Calculated properties

LAK on r2SCAN geometries run on amorphous In-Zn-O with In:Zn = 5:1, In atom (with a share of the trapped electrons; neighbours O at 2.14, 2.16, 2.20 and 2.34 Å; nearest metal In at 3.08 Å; 3.84 Å from the defect) at interstitial H (charge -1; as a hydroxyl; nearest metals In at 2.7 Å, In at 2.8 Å, In at 2.8 Å, In at 2.8 Å and In at 2.9 Å) (remark: such values missed their lab check, which had only other elements; a learned potential made the glass; metals trap two of the electrons, and in HSE06 such forms are almost never as stable as charge +1; includes a lasting rearrangement of the glass) finished: quadrupole coupling C_Q of ¹¹⁵In = 161 MHz, field-gradient asymmetry η = 0.41